crystal; space group; case; theory; WF [eV]
Cu1 La1 O1 Sb1(100); No. 129; 8.2 Å thick layer; PBE+D3(BJ); 2.9
Hf2Ge; -; (101) film, about 8 Å thick; DFT-PBEsol; 3.6